DFT results

r²SCAN gives monoclinic LiP3H2 (space group #14) a net magnetic moment of 0.00 μB per atom.
r²SCAN predicts that tetragonal Nb5Bi4 (space group #87) has a net magnetic moment of 0.00 μB per atom.
r²SCAN gives trigonal Li6SrCa3P2N8 (space group #164) a net magnetic moment of 0.00 μB per atom.
r2SCAN+rVV10 gives Bi2NiO4 (space group P4/ncc) a net magnetic moment of 0.00 μB per atom.
r²SCAN predicts that hexagonal SrNiO3 has a net magnetic moment of 0.00 μB per atom.
r²SCAN predicts that rhombohedral CrZr15O6N18 (space group #146) has a net magnetic moment of 0.00 μB per atom.
GGA-PBEsol predicts that tetragonal VSb2 (space group #140) has a net magnetic moment of 0.00 μB per atom.
HSE gives trigonal Be4Se3S (space group #156) a net magnetic moment of 0.00 μB per atom.